## K2BaCdAs2 [Pmc21, #26]
r²SCAN+rVV10 results
Cd–As nearest-neighbor distance: 2.81 Å
K–As nearest-neighbor distance: 3.18 Å
Ba–As nearest-neighbor distance: 3.25 Å

## Cs4CuSb2Cl12 [C2/m, #12]
r²SCAN+U+rVV10 results
Cu–Cl nearest-neighbor distance: 2.33 Å
Sb–Cl nearest-neighbor distance: 2.47 Å
Cs–Cl nearest-neighbor distance: 3.57 Å

## Ni2RhSn [C2/m]
r2SCAN results
Ni–Sn nearest-neighbor distance: 2.56 Å
NN Ni–Ni separation: 2.59 Å
Ni–Rh nearest-neighbor distance: 2.62 Å

## Li8OBr3Cl3 [R-3m]
r2SCAN results
Li–O nearest-neighbor distance: 1.94 Å
Li–Cl nearest-neighbor distance: 2.51 Å
Li–Br nearest-neighbor distance: 2.65 Å

## TeF6 [Pnma]
r²SCAN+rVV10 results
Te–F nearest-neighbor distance: 1.83 Å

## Ti6Co7Ga16 [I4/mmm]
r2SCAN results
Co–Ga nearest-neighbor distance: 2.39 Å
Ti–Ga nearest-neighbor distance: 2.60 Å

## KScTe2O8 [C2/c]
r2SCAN results
Te–O nearest-neighbor distance: 1.84 Å
Sc–O nearest-neighbor distance: 2.02 Å
K–O nearest-neighbor distance: 2.71 Å

## Sr2Ag2F7 [C2/m, #12]
r2SCAN results
Ag–F nearest-neighbor distance: 2.09 Å
Sr–F nearest-neighbor distance: 2.37 Å

## SrCaNi8Sn4 [I422, #97]
r2SCAN results
NN Ni–Ni separation: 2.49 Å
Ni–Sn nearest-neighbor distance: 2.56 Å
Ca–Ni nearest-neighbor distance: 3.06 Å
Sr–Ni nearest-neighbor distance: 3.10 Å

## Ga6Al [P4/mmm, #123]
r2SCAN results
NN Ga–Ga separation: 2.74 Å
Ga–Al nearest-neighbor distance: 2.81 Å

## Cu2CdB2O6 [P21/c, #14]
r2SCAN results
B–O nearest-neighbor distance: 1.33 Å
Cu–O nearest-neighbor distance: 1.84 Å
Cd–O nearest-neighbor distance: 2.24 Å

## La3Rh8Bi [R3m, #160]
r2SCAN results
NN Rh–Rh separation: 2.66 Å
Rh–Bi nearest-neighbor distance: 3.05 Å
La–Rh nearest-neighbor distance: 3.11 Å

## Al2Cr4Se9 [P-3c1, #165]
r2SCAN results
Al–Se nearest-neighbor distance: 2.52 Å
Cr–Se nearest-neighbor distance: 2.53 Å

## Sr2CaGa2 [P4/mbm]
r2SCAN results
NN Ga–Ga separation: 2.50 Å
Ca–Ga nearest-neighbor distance: 3.34 Å
Sr–Ga nearest-neighbor distance: 3.40 Å

## K3Y(AsO4)2 [P-3m1, #164]
r2SCAN results
As–O nearest-neighbor distance: 1.64 Å
Y–O nearest-neighbor distance: 2.23 Å
K–O nearest-neighbor distance: 2.50 Å

## Pd3Pt [Pmm2]
r2SCAN results
NN Pd–Pd separation: 2.74 Å
NN Pt–Pt separation: 2.75 Å

## TiVMoCo [P4mm, #99]
r2SCAN results
V–Mo nearest-neighbor distance: 2.59 Å
V–Co nearest-neighbor distance: 2.60 Å
Ti–Co nearest-neighbor distance: 2.61 Å

## YbTiSbO6 [P312, #149]
r2SCAN results
Ti–O nearest-neighbor distance: 1.97 Å
Sb–O nearest-neighbor distance: 1.98 Å
Yb–O nearest-neighbor distance: 2.27 Å

## Ag5Al3 [Fmm2, #42]
r2SCAN results
Ag–Al nearest-neighbor distance: 2.72 Å
NN Ag–Ag separation: 2.78 Å

## Ti3Sb [Pm-3n, #223]
r2SCAN results
NN Ti–Ti separation: 2.61 Å
Ti–Sb nearest-neighbor distance: 2.92 Å

## C13H18ClNO [P-1, #2]
r²SCAN+rVV10 results
C–H nearest-neighbor distance: 1.08 Å
C–O nearest-neighbor distance: 1.22 Å
C–N nearest-neighbor distance: 1.38 Å
NN C–C separation: 1.39 Å
N–Cl nearest-neighbor distance: 1.74 Å

## Hf3CuZn3 [Imm2, #44]
r2SCAN results
Cu–Zn nearest-neighbor distance: 2.41 Å
NN Zn–Zn separation: 2.47 Å
Hf–Zn nearest-neighbor distance: 2.82 Å
Hf–Cu nearest-neighbor distance: 2.85 Å

## K2MoI4O14 [C2/c, #15]
r2SCAN results
Mo–O nearest-neighbor distance: 1.72 Å
I–O nearest-neighbor distance: 1.79 Å
K–O nearest-neighbor distance: 2.74 Å

## Zr3Ti2 [C2/c, #15]
r2SCAN results
Zr–Ti nearest-neighbor distance: 2.97 Å